Compound & System & Functional & Remark & Core-level C 1s binding-energy shift (relative to C bonded to 2 H and 2 C in gaseous EtCOOH, after adding the adsorbate-free surface's work function) [eV] \\
\hline
clean (0001) surface of ruthenium & C atom (bonded to 2 H and 2 C) of intact adsorbed EtCOOH, θ = 0.99 nm⁻² & RPBE ΔSCF on r2SCAN+rVV10 geometries & not checked against measurements; the hole is probably overscreened in this small cell; a charge-transfer final state, so the main line may lie higher & -0.59 \\